Calculated properties

Calculations on Li2CdF6 [Fm-3m, no. 225] with r²SCAN (remark: without LO-TO splitting) yield a highest Γ-point phonon frequency of 530 1/cm.
Calculations on CuAu-ordered GaAlAs2 [P-4m2, no. 115] (at 4 GPa) with r²SCAN (remark: without LO-TO splitting) yield a highest Γ-point phonon frequency of 395 1/cm.
With PBEsol, we obtain for Ag2ZnSiSe4 [I-4] (remark: without LO-TO splitting) a highest Γ-point phonon frequency of 385 1/cm.
With PBEsol, we obtain for TaNb2Ag6In3 [Cmmm, no. 65] (remark: without LO-TO splitting) a highest Γ-point phonon frequency of 194 1/cm.